First-principles data

Q: What does PBEsol on r2SCAN+rVV10 geometries give for a slab model of the orthorhombic Pca21 ZrO₂ (001) surface (free-standing, 6 cation layers) (polar axis ∥ c, per 1×2 cell (53 Å²): 2 adsorbed OH⁻ (+P face), 2 adsorbed H⁺ (−P face), 1 Ti_Zr (outermost cation layer, +P face)) (remark: not checked against measurements; sensitive to the arrangement of H)?
A: The change in E_vac(positive polar face) − E_vac(negative polar face) due to doping is -0.08 eV.

Task: estimate the r2SCAN+rVV10 result for a slab model of the orthorhombic Pca21 HfO₂ (001) surface (free-standing, 6 cation layers) (silicon substituted for hafnium in the surface cation layer on the negative polar side, 1 per 52 Å² (1×2) cell, each cell with 2 OH⁻ added on the positive side and 2 H⁺ on the negative, polar axis along c) (remark: not checked against measurements; includes a lasting rearrangement of the host; sensitive to the arrangement of H).
Answer: change in E_vac(positive polar face) − E_vac(negative polar face) due to doping -1.48 eV

Q: What does LDA on r2SCAN+rVV10 geometries give for a free-standing (001) film of 6 cation layers cut from polar orthorhombic (Pca21) HfO2 (polar axis c, 1×2 cell, with 2 × (OH⁻ added on the positive face and H⁺ added on the negative face), doped with 2 Lu for Hf and 1 O vacancy per 52 Å² cell, dopants in the outermost cation layer at the polarization's positive face) (remark: not checked against measurements; includes a lasting rearrangement of the host; sensitive to the arrangement of H)?
A: The change in E_vac(positive polar face) − E_vac(negative polar face) due to doping is -0.12 eV.

Task: estimate the r2SCAN on r2SCAN+rVV10 geometries result for a slab model of the orthorhombic Pca21 Hf₀.₅Zr₀.₅O₂ (001) surface (free-standing, 6 cation layers) (polar axis c, Hf and Zr in alternate planes, 1×2 cell, with 2 × (OH⁻ added on the positive face and H⁺ added on the negative face), doped with 2 La for Hf and 1 O vacancy per 53 Å² cell, dopants in the outermost cation layer at the polarization's negative face) (remark: not checked against measurements; sensitive to the arrangement of H).
Answer: change in E_vac(positive polar face) − E_vac(negative polar face) due to doping 0.34 eV

Task: estimate the LDA on r2SCAN+rVV10 geometries result for a slab model of the orthorhombic Pca21 ZrO₂ (001) surface (free-standing, 6 cation layers) (polar axis c, 1×2 cell, with 2 × (OH⁻ added on the positive face and H⁺ added on the negative face), doped with 1 Al for Zr and 1 interstitial H per 53 Å² cell, dopants in the middle layers) (remark: not checked against measurements; sensitive to the arrangement of H; its sign can depend on which middle layer the dopants took).
Answer: change in E_vac(positive polar face) − E_vac(negative polar face) due to doping 0.14 eV

Task: estimate the LDA on r2SCAN+rVV10 geometries result for a slab model of the orthorhombic Pca21 HfO₂ (001) surface (free-standing, 6 cation layers) (polar axis c, 1×2 cell, with 2 × (OH⁻ added on the positive face and H⁺ added on the negative face), doped with 1 Y for Hf and 1 interstitial H per 52 Å² cell, dopants in the outermost cation layer at the polarization's negative face) (remark: not checked against measurements; sensitive to the arrangement of H).
Answer: change in E_vac(positive polar face) − E_vac(negative polar face) due to doping 0.16 eV

Task: estimate the r2SCAN on r2SCAN+rVV10 geometries result for a slab model of the orthorhombic Pca21 ZrO₂ (001) surface (free-standing, 6 cation layers) (polar axis ∥ c, per 1×2 cell of 53 Å²: 2 OH⁻ on the positive face, 2 H⁺ on the negative face, 1 Sr-for-Zr substitutions, 1 O vacancy, with Sr in the surface cation layer at the positive end of the polarization) (remark: not checked against measurements; sensitive to the arrangement of H).
Answer: change in E_vac(positive polar face) − E_vac(negative polar face) due to doping 0.58 eV

Q: What does PBEsol on r2SCAN+rVV10 geometries give for a free-standing (001) film of 6 cation layers cut from polar orthorhombic (Pca21) HfO2 (polar axis c, 1×2 cell, with 2 × (OH⁻ added on the positive face and H⁺ added on the negative face), doped with 1 Ba for Hf and 1 O vacancy per 52 Å² cell, dopants in the outermost cation layer at the polarization's positive face) (remark: not checked against measurements; sensitive to the arrangement of H)?
A: The change in E_vac(positive polar face) − E_vac(negative polar face) due to doping is 0.19 eV.

Q: What does PBEsol on r2SCAN+rVV10 geometries give for a free-standing (001) film of 6 cation layers cut from polar orthorhombic (Pca21) Hf0.5Zr0.5O2 (polar axis c, Hf and Zr in alternate planes, 1×2 cell, with 2 × (OH⁻ added on the positive face and H⁺ added on the negative face), doped with 2 Y for Hf and 1 O vacancy per 53 Å² cell, dopants in the middle layers) (remark: not checked against measurements; the doped film is only metastable; includes a lasting rearrangement of the host; sensitive to the arrangement of H; its sign can depend on which middle layer the dopants took)?
A: The change in E_vac(positive polar face) − E_vac(negative polar face) due to doping is -0.72 eV.

Q: What does PBEsol on r2SCAN+rVV10 geometries give for a free-standing (001) film of 6 cation layers cut from polar orthorhombic (Pca21) HfO2 (polar axis c, 1×2 cell, with 2 × (OH⁻ added on the positive face and H⁺ added on the negative face), doped with 2 Sm for Hf and 1 O vacancy per 52 Å² cell, dopants in the middle layers) (remark: not checked against measurements; the doped film is only metastable; sensitive to the arrangement of H; its sign can depend on which middle layer the dopants took)?
A: The change in E_vac(positive polar face) − E_vac(negative polar face) due to doping is -1.38 eV.

Task: estimate the PBEsol on r2SCAN+rVV10 geometries result for a slab model of the orthorhombic Pca21 ZrO₂ (001) surface (free-standing, 6 cation layers) (germanium substituted for zirconium in the surface cation layer on the negative polar side, 1 per 53 Å² (1×2) cell, each cell with 2 OH⁻ added on the positive side and 2 H⁺ on the negative, polar axis along c) (remark: not checked against measurements; sensitive to the arrangement of H).
Answer: change in E_vac(positive polar face) − E_vac(negative polar face) due to doping -0.96 eV

Task: estimate the r2SCAN+rVV10 result for a free-standing (001) film of 6 cation layers cut from polar orthorhombic (Pca21) HfO2 (polar axis c, 1×2 cell, with 2 × (OH⁻ added on the positive face and H⁺ added on the negative face), doped with 2 Sc for Hf and 1 O vacancy per 52 Å² cell, dopants in the outermost cation layer at the polarization's positive face) (remark: not checked against measurements; sensitive to the arrangement of H).
Answer: change in E_vac(positive polar face) − E_vac(negative polar face) due to doping -0.07 eV

Task: estimate the r2SCAN on r2SCAN+rVV10 geometries result for a slab model of the orthorhombic Pca21 ZrO₂ (001) surface (free-standing, 6 cation layers) (polar axis c, 1×2 cell, with 2 × (OH⁻ added on the positive face and H⁺ added on the negative face), doped with 1 Si for Zr per 53 Å² cell, dopants in the middle layers) (remark: not checked against measurements; sensitive to the arrangement of H; its sign can depend on which middle layer the dopants took).
Answer: change in E_vac(positive polar face) − E_vac(negative polar face) due to doping 0.96 eV

Task: estimate the r2SCAN on r2SCAN+rVV10 geometries result for a slab model of the orthorhombic Pca21 HfO₂ (001) surface (free-standing, 6 cation layers) (polar along c, 1×2 in-plane supercell, 2 ion pairs adsorbed (OH⁻ on the positive side, H⁺ on the negative side), 1 substitutional calcium on hafnium sites and 1 oxygen vacancy per 52 Å² supercell, dopants in the cation plane nearest the negative polar surface) (remark: not checked against measurements; sensitive to the arrangement of H).
Answer: change in E_vac(positive polar face) − E_vac(negative polar face) due to doping 0.04 eV

Task: estimate the LDA on r2SCAN+rVV10 geometries result for a slab model of the orthorhombic Pca21 Hf₀.₅Zr₀.₅O₂ (100) surface (free-standing, 6 cation layers) (polar axis c, Hf and Zr in alternate planes, 1×2 cell, bare, doped with 1 Sr for Hf and 1 O vacancy per 51 Å² cell, dopants in the middle layers) (remark: not checked against measurements; its sign can depend on which middle layer the dopants took).
Answer: ΔE_vac(doped) − ΔE_vac(undoped), both taken as the originally higher-E_vac face minus the originally lower one -0.55 eV

Q: What does r2SCAN on r2SCAN+rVV10 geometries give for a free-standing (001) film of 6 cation layers cut from polar orthorhombic (Pca21) HfO2 (polar axis c, 1×2 cell, with 2 × (OH⁻ added on the positive face and H⁺ added on the negative face), doped with 1 La for Hf and 1 interstitial H per 52 Å² cell, dopants in the outermost cation layer at the polarization's positive face) (remark: not checked against measurements; includes a lasting rearrangement of the host; sensitive to the arrangement of H)?
A: The change in E_vac(positive polar face) − E_vac(negative polar face) due to doping is -0.39 eV.

Task: estimate the r2SCAN on r2SCAN+rVV10 geometries result for a slab model of the orthorhombic Pca21 HfO₂ (001) surface (free-standing, 6 cation layers) (bulk polarization along c, 1×2 supercell (52 Å²) containing 2 Nd in place of Hf in the central layers and 1 O vacancy, with 2 OH⁻ bound to the positive termination and as many H⁺ to the negative) (remark: not checked against measurements; the doped film is only metastable; sensitive to the arrangement of H; its sign can depend on which middle layer the dopants took).
Answer: change in E_vac(positive polar face) − E_vac(negative polar face) due to doping -1.49 eV

Task: estimate the LDA on r2SCAN+rVV10 geometries result for a slab model of the orthorhombic Pca21 HfO₂ (001) surface (free-standing, 6 cation layers) (bulk polarization along c, 1×2 supercell (52 Å²) containing 1 Be in place of Hf in the central layers and 1 O vacancy, with 2 OH⁻ bound to the positive termination and as many H⁺ to the negative) (remark: not checked against measurements; the doped film is only metastable; sensitive to the arrangement of H; its sign can depend on which middle layer the dopants took).
Answer: change in E_vac(positive polar face) − E_vac(negative polar face) due to doping 0.47 eV

Q: What does r2SCAN on r2SCAN+rVV10 geometries give for a slab model of the orthorhombic Pca21 HfO₂ (001) surface (free-standing, 6 cation layers) (polar axis ∥ c, per 1×2 cell (52 Å²): 2 adsorbed OH⁻ (+P face), 2 adsorbed H⁺ (−P face), 1 Zr_Hf (outermost cation layer, +P face)) (remark: not checked against measurements; sensitive to the arrangement of H)?
A: The change in E_vac(positive polar face) − E_vac(negative polar face) due to doping is 0.02 eV.

Q: What does r2SCAN+rVV10 give for a slab model of the orthorhombic Pca21 HfO₂ (001) surface (free-standing, 6 cation layers) (polar along c, 1×2 in-plane supercell, 2 ion pairs adsorbed (OH⁻ on the positive side, H⁺ on the negative side), 1 substitutional magnesium on hafnium sites and 1 oxygen vacancy per 52 Å² supercell, dopants in the cation plane nearest the negative polar surface) (remark: not checked against measurements; sensitive to the arrangement of H)?
A: The change in E_vac(positive polar face) − E_vac(negative polar face) due to doping is -0.11 eV.

Q: What does r2SCAN+rVV10 give for a slab model of the orthorhombic Pca21 Hf₀.₅Zr₀.₅O₂ (001) surface (free-standing, 6 cation layers) (polar axis c, Hf and Zr in alternate planes, 1×2 cell, with 2 × (OH⁻ added on the positive face and H⁺ added on the negative face), doped with 1 Si for Hf per 53 Å² cell, dopants in the outermost cation layer at the polarization's negative face) (remark: not checked against measurements; includes a lasting rearrangement of the host; sensitive to the arrangement of H)?
A: The change in E_vac(positive polar face) − E_vac(negative polar face) due to doping is -1.35 eV.

Q: What does r2SCAN+rVV10 give for a free-standing (001) film of 6 cation layers cut from polar orthorhombic (Pca21) HfO2 (polar axis c, 1×2 cell, with 2 × (OH⁻ added on the positive face and H⁺ added on the negative face), doped with 1 Ta for Hf and 1 N for O per 52 Å² cell, dopants in the middle layers) (remark: not checked against measurements; sensitive to the arrangement of H; its sign can depend on which middle layer the dopants took)?
A: The change in E_vac(positive polar face) − E_vac(negative polar face) due to doping is -0.12 eV.

Q: What does r2SCAN on r2SCAN+rVV10 geometries give for a slab model of the orthorhombic Pca21 HfO₂ (001) surface (free-standing, 6 cation layers) (polar along c, 1×2 in-plane supercell, 2 ion pairs adsorbed (OH⁻ on the positive side, H⁺ on the negative side), 2 substitutional indium on hafnium sites and 1 oxygen vacancy per 52 Å² supercell, dopants in the cation plane nearest the negative polar surface) (remark: not checked against measurements; sensitive to the arrangement of H)?
A: The change in E_vac(positive polar face) − E_vac(negative polar face) due to doping is -0.07 eV.

Task: estimate the LDA on r2SCAN+rVV10 geometries result for a slab model of the orthorhombic Pca21 HfO₂ (001) surface (free-standing, 6 cation layers) (polar axis c, 1×2 cell, with 2 × (OH⁻ added on the positive face and H⁺ added on the negative face), doped with 1 Al for Hf and 1 interstitial H per 52 Å² cell, dopants in the outermost cation layer at the polarization's negative face) (remark: not checked against measurements; sensitive to the arrangement of H).
Answer: change in E_vac(positive polar face) − E_vac(negative polar face) due to doping -1.13 eV